Calculated properties

SiH2I2(ad) → SiH2I(ad) + I(ad) on Ni/Si-terminated NiSi(111) precovered with PF3 at 2.6 × 10¹⁴ cm⁻², periodic surface cell of 1.16 square nanometres
functional: rev-vdW-DF2
remark: the layer rearranges into a higher form than its reference, and a lower one may exist
TS Si···I distance (bond cleavage): 2.85 angstrom
imaginary frequency of the transition state (magnitude, rigid slab): 182 cm-1
Q_ads^TS (Bader, net): 0.05 e
ZPE correction to Ea,fwd: -0.06 eV

I loss from SiFI* to give SiF* and I* on the Si-terminated (210) facet of HfSi (axis convention b < c < a)
functional: rev-vdW-DF2
TS Si···I distance (bond cleavage): 3.35 angstrom
imaginary frequency of the transition state (magnitude, rigid slab): 22 cm-1
Q_ads^TS (Bader, net): -0.86 e
ZPE correction to Ea,fwd: -0.02 eV

elementary reaction cyclo[CH(SiI3)CHCHCHCH]_ads → cyclo[CH(SiI2)CHCHCHCH]_ads + I_ads over Si/Ti-terminated C54-type TiSi2(131) (axis setting a < b < c)
functional: rev-vdW-DF2
remark: close to its periodic image, so may depend on the cell's size; it probably has a faster way to split
TS Si···I distance (bond cleavage): 3.01 angstrom
imaginary frequency of the transition state (magnitude, rigid slab): 17 cm-1
Q_ads^TS (Bader, net): -1.79 e
ZPE correction to Ea,fwd: -0.01 eV

the reaction SiICH3* → SiCH3* + I* on Si/Ti-terminated Ti5Si3(0001)
functional: rev-vdW-DF2
remark: the program warned about an electronic state; the saddle is mainly another motion than the bond's breaking
TS Si···I distance (bond cleavage): 2.71 angstrom
imaginary frequency of the transition state (magnitude, rigid slab): 15 cm-1
Q_ads^TS (Bader, net): -0.48 e
ZPE correction to Ea,fwd: 0.01 eV